Simulation summary

| formula | symmetry | system | functional | remark | energy relative to the zinc blende structure [meV/atom] |
|---|---|---|---|---|---|
| 8H-SiC | P63mc | started as P63mc (form 1) | PET-OMat-S (machine-learned potential) | - | 2.24 |
| rocksalt CdTe | - | - | WC | doubtful: it includes the strain energy of another functional's geometry | 112.4 |